crystal; case; method; remark; result
Hf(NMe2)4 adsorbed on a free monolayer of WS2; coverage 0.72 per nm², intact; r2SCAN+rVV10; -; "total Bader charge summed over the adsorbate atoms, net of nuclear charge 0.03 e; E_vac(after adsorption) − E_vac(before adsorption) -0.15 eV"
Ir(EtCp)(chd) adsorbed on Ir(111) precovered with 5.6 NH per nm²; 1.61 nm² cell, chd: 1,3-cyclohexadiene; rev-vdW-DF2; "the layer has a lower arrangement that the search missed; the search may have missed a lower arrangement of the layer"; "q_Bader(ads) -0.03 e; work function change upon adsorption, ΔΦ -0.10 eV; highest harmonic vibrational frequency of the adsorbate 3141 cm-1"
SiH2(NHtBu)2 adsorbed on Ge(100)-(2×1), with one Cl on each dimer atom; coverage 0.39 per nm², intact; r2SCAN+rVV10; -; "total Bader charge summed over the adsorbate atoms, net of nuclear charge 0.02 e; E_vac(after adsorption) − E_vac(before adsorption) -0.02 eV"
SiH3(NMe2) adsorbed on bare anatase TiO2(101); coverage 0.86 per nm², intact; r2SCAN+rVV10; -; "total Bader charge summed over the adsorbate atoms, net of nuclear charge 0.12 e; E_vac(after adsorption) − E_vac(before adsorption) -0.69 eV"
Hf(HBr)NBr3 adsorbed on the Hf/N-terminated HfN(100) surface; -; rev-vdW-DF2; the program warned about an electronic state; "q_Bader(ads) -1.40 e; work-function difference between the surface with and without the adsorbate, one adsorbate per 1.03 nm² 0.57 eV; highest harmonic vibrational frequency of the adsorbate 2463 cm-1"
AlMe2(OiPr) adsorbed on α-cristobalite SiO2(101) with 4.9 Si-CH3 per nm²; coverage 0.61 per nm², intact; r2SCAN+rVV10; -; "total Bader charge summed over the adsorbate atoms, net of nuclear charge 0.00 e; E_vac(after adsorption) − E_vac(before adsorption) 0.15 eV"
Al(CH3)3Cl adsorbed on the Al/Ir-terminated IrAl(110) surface; -; rev-vdW-DF2; -; "q_Bader(ads) -0.31 e; work-function difference between the surface with and without the adsorbate, one adsorbate per 1.02 nm² -0.15 eV; highest harmonic vibrational frequency of the adsorbate 2998 cm-1"
Ni(EtCp)2 adsorbed on Al/Ni-terminated NiAl(110) precovered with 12.2 Al per nm²; 1.64 nm² cell; rev-vdW-DF2; -; "q_Bader(ads) -1.09 e; work function change upon adsorption, ΔΦ -0.31 eV; highest harmonic vibrational frequency of the adsorbate 3149 cm-1"
EtCOOH adsorbed on diamond(100)-(2×1), with one H on each dimer atom; coverage 0.99 per nm², intact; r2SCAN+rVV10; -; "total Bader charge summed over the adsorbate atoms, net of nuclear charge -0.02 e; E_vac(after adsorption) − E_vac(before adsorption) -0.08 eV"
Ti(OMe)4 adsorbed on Si0.5Ge0.5(100)-(2×1), with one H on each dimer atom; coverage 0.82 per nm², intact; r2SCAN+rVV10; one random arrangement of the alloy; "total Bader charge summed over the adsorbate atoms, net of nuclear charge -0.04 e; E_vac(after adsorption) − E_vac(before adsorption) -0.14 eV"
COOH(ads) on CO-precovered Rh(111) with a CO areal density of 9.9 × 10^14 cm⁻²; 1.01 nm² cell; rev-vdW-DF2; -; "q_Bader(ads) -0.21 e; work function change upon adsorption, ΔΦ -0.11 eV; highest harmonic vibrational frequency of the adsorbate 3551 cm-1"
Ru(cyclo[CH2CHCHCHCHCH])(cymene) adsorbed on Ru(0001); cymene: p-cymene; rev-vdW-DF2; -; "q_Bader(ads) -0.90 e; work-function difference between the surface with and without the adsorbate, one adsorbate per 1.59 nm² -1.42 eV; highest harmonic vibrational frequency of the adsorbate 3074 cm-1"